DFT results

Compound & Symmetry & Case & Theory & Result \\
\hline
Hf3NbAl2C2 & P3m1 & C_i (q = 0) center, 32-atom supercell & r2SCAN meta-GGA & largest shift of a host atom 0.098 Å \\
Mg6AlO8 & Fm-3m & V_O (q = 0) center (6-fold site), 60-atom supercell & DFT (PBEsol) & density of states within about 0.4 eV of the Fermi level 0.521 states/eV per atom \\